First-principles data

* Bi2Cu2HfO4Se2 (space group I4/mmm): r2SCAN shifted to the HSE06 gap+SOC calculated absorption threshold measured from the band-gap energy 0.33 eV, threshold energy for direct absorption of 10 per micrometer 1.83 eV, direct optical absorption coefficient α at λ = 589 nm 34 per μm, photovoltaic efficiency limit of a 0.5 μm film from direct optical transitions 21.7 %